DFT results

Within HSE, HgCd3S2Se2 (space group P3m1) (constrained to the HgZn3S2Se2 lattice) is found to have a calculated direct band gap of 1.536 eV.

Fe3Co10Pt (space group P3m1) was studied in GGA-PBEsol, where its total magnetic moment per atom equals 1.7 μB per atom.

antiperovskite Sc3AlC (space group Pm-3m) was studied in GGA-PBE, where its volume per atom equals 18 Å^3/atom.

A sheet of VOBr (+0.75% biaxial strain in its plane) was studied in DFT-LDA, where its calculated Eg equals 0.0 eV.

Within GGA-PBE, PbGe2C3 (space group P3m1) (remark: without LO-TO splitting) is found to have a highest-frequency Γ mode without LO–TO splitting of 714 cm^-1.

C11b TaNi2 was studied in PET-OMat-S (machine-learned potential), where its ΔHf equals -0.3 eV atom⁻¹.

Within GGA-PBEsol, SiSn (space group P63mc) is found to have a calculated density of 4.538 g/cm³, a mean nearest-neighbor separation of 2.590 Å, a lattice parameter a of 4.222 Å, a c of 6.960 Å and a shortest Sn–X distance (X any atom) of 2.590 Å.

HfSi2O6 (space group C222) was studied in HSEsol, where its calculated Eg equals 6.6 eV.